Computed values

According to r2SCAN ΔSCF on r2SCAN+rVV10 geometries, an N atom (in NH2; bonded to 2 H, and to O of the surface; accepting an H bond from O, donating an H bond to O) of reacted NH (turned into NH2 (with H from the slab, on O)) on hydroxylated α-cristobalite SiO2(101) (single silanols, 4.9 OH/nm²) (coverage = 0.61/nm2) (remark: its lab check passed, but had no case like this; other products may be lower) has a N 1s BE (vs. E_vac of the adsorbate-free surface, one-point calibration to experiment) of 406.85 eV.